formula  symmetry  functional  calculated onset energy in excess of the band gap E_g [eV]  direct absorption onset at α = 10 μm⁻¹ [eV]  direct-transition absorption coefficient α(589 nm) [per μm]  photovoltaic efficiency limit of a 0.5 μm film from direct optical transitions [%]
Eu2ZnNiO6  P21/c  r2SCAN+U shifted to the HSE06 gap  0.37  2.93  0.00  6.4